At the r2SCAN+rVV10 level, the reaction Si2H6 → SiH3* + SiH3* on amorphous HfO2 with 6.7 OH/nm² (simulation cell cross-section 1.19 nm²) (remark: one patch of a glass that a learned potential made; other bonds change too) shows a d_TS(Si–O) of the bond formed in the reaction of 1.74 Å, a d_TS(Si–Hf) of the bond formed in the reaction of 3.20 Å, an interatomic Si–Si distance at the TS for a bond that breaks of 2.55 Å and a lower limit of the transition-state imaginary frequency of 220 cm-1. According to transition-state theory on rev-vdW-DF2//r2SCAN+rVV10, the reaction O-H* + Cu(dmap)2 → O-Cu(dmap)* + Hdmap (Cu(dmap)2 = bis(1-dimethylamino-2-propoxo)copper) at a full inhibitor layer of (dimethylamino)trimethylsilane (bound by SiMe3(NMe2) + H* → SiC3H9* + C2H7N; 2.8 per nm²), less one molecule per cell, on amorphous SiO2 with 4.1 OH/nm² (1.45 nm² supercell, gas pressure 10 Pa) (remark: not checked against measurements; an unconfirmed saddle; one patch of a glass that a learned potential made; the slab has a lower form; with estimated vibrations) has an Arrhenius activation energy for reaction from the adsorbed state (250 °C) of 1.02 eV, a log10 of the rate constant from the adsorbed state in s⁻¹ at 250 °C of 2.1 and a log10 of the reaction probability at 250 °C of -8.7. According to r2SCAN+rVV10, the reaction Y(MeCp)3 → C18H20Y* + H* (by C-H scission, with the H going to the surface's N; Y(MeCp)3 = tris(methylcyclopentadienyl)yttrium) on pristine (100) surface of TiN (simulation cell cross-section 1.16 nm²) has a d_TS(H–N) of the bond formed in the reaction of 1.23 Å, a C–H separation at the saddle point for the bond that breaks of 1.49 Å and a lower limit of the transition-state imaginary frequency of 1040 cm-1.